## dimanganese nitride (Mn2N) (Pnnm), biaxially strained by -1% in the (001) plane
MS0 results
total magnetic moment per atom: 1.55 Bohr magnetons per atom

## L10 NiFe (P4/mmm), +1.12% shear strain between [100] and [001]
DFT (LDA) results
total magnetic moment per atom: 1.53 Bohr magnetons per atom
measured: unstrained Fe0.5Ni0.5 (alloy, Fm-3m): saturation moment per atom = 1.56 μB (single crystal, 300 K, disordered, volume magnetization)

## AlCo2Ni (Fm-3m)
PBEsol+SOC results
total magnetic moment per atom: 0.59 Bohr magnetons per atom

## KDyTe2 (R-3m)
DFT (LDA) results
total magnetic moment per atom: 1.24 Bohr magnetons per atom

## C8Si5Ti3 (P3m1)
DFT (LDA) results
total magnetic moment per atom: 0.00 Bohr magnetons per atom

## Ag3F7V (Cm), same cell size and shape as Ag3MnF7
DFT-r2SCAN results
total magnetic moment per atom: 0.09 Bohr magnetons per atom

## GdO4Y (C2/m), C2/m-ordered, unlike-pair fraction 64%
DFT-r2SCAN results
total magnetic moment per atom: 1.17 Bohr magnetons per atom

## Mn2Mo3Ni3Pt2 (P4/mmm), biaxially strained by +2% in the (110) plane, cell otherwise fixed
DFT-r2SCAN results
remark: doubtful: the cells may be in different spin or electronic states, so their differences needn't come from the stated change
total magnetic moment per atom: 0.98 Bohr magnetons per atom